First-principles data

| Formula | Space group | System | Theory | Remark | Result |
|---|---|---|---|---|---|
| β-silicon nitride | - | Os substituting for Si (Os<sub>Si</sub>), spin state with total moment 1 μB for defect charge -1 and 0 μB for defect charge -2, metastable form of the defect at charge -2 | r2SCAN + one-dimensional multiphonon theory with HSE06 coupling | one charge is never the lowest (negative U); a lower electronic state was found; depends on where the coupling is taken; such values missed their lab check badly, and real capture can be far faster | direct multiphonon-emission cross section for conduction-band electron capture at 300 K, q = -1 9.6e-18 cm² |
| monoclinic hafnium dioxide | P2<sub>1</sub>/c | Be substituting for Hf (Be<sub>Hf</sub>), spin state with total moment 0 μB for defect charge 0 and 1 μB for defect charge -1, metastable form of the defect at charge -1 | HSE06 + one-dimensional multiphonon theory | it has rearranged away from the named sites; the same atoms are lower as another defect; one charge is never the lowest (negative U); the carrier changes its orbital on the way; one vibration describes it poorly; from an extrapolated curve; such values missed their lab check badly, and real capture can be far faster | direct multiphonon-emission cross section for conduction-band electron capture at 300 K, q = 0 3.7e-17 cm²; direct multiphonon-emission cross section for conduction-band electron capture at 150 K, q = 0 5.1e-17 cm²; direct multiphonon-emission cross section for conduction-band electron capture at 450 K, q = 0 3.1e-17 cm²; C<sub>n</sub> (300 K, direct multiphonon capture, defect charge q = 0 before capture) 3.4e-10 cm³/s; apparent activation energy for thermally activated electron capture, from σ<sub>n</sub>(T) near 300 K, capture at charge 0 -0.01 eV |
| InGaZnO<sub>4</sub> (IGZO) | P2/m | interstitial F atom (F<sub>i</sub>), ordered cation arrangement, net magnetization 3 μB (q = +2), 2 μB (q = +1), local-minimum rather than ground-state structure for q = +1 | HISS + one-dimensional multiphonon theory with HSE06 coupling | the same atoms are lower as another defect; such values missed their lab check badly, and real capture can be far faster | σ<sub>p</sub>(T = 300 K) for direct multiphonon capture of a hole at a defect of charge +1 3.8e-20 cm² |
| 4H-silicon carbide | - | Cd substituting for Si (Cd<sub>Si</sub>), Si_h site, net magnetic moment 1 μB when the charge is -1 and 0 μB when it is -2 | HISS + one-dimensional multiphonon theory with HSE06 coupling | from an extrapolated curve; other routes probably dominate; such values missed their lab check badly, and real capture can be far faster | σ<sub>p</sub>(T = 300 K) for direct multiphonon capture of a hole at a defect of charge -2 1.9e-19 cm² |
| wurtzite gallium(III) nitride | P6<sub>3</sub>mc | Cr substituting for Ga (Cr<sub>Ga</sub>), net magnetization 2 μB (q = +1), 3 μB (q = 0) | HISS + one-dimensional multiphonon theory with HSE06 coupling | from an extrapolated curve; other routes probably dominate; such values missed their lab check badly, and real capture can be far faster | direct multiphonon-emission cross section for conduction-band electron capture at 300 K, q = +1 1.2e-19 cm² |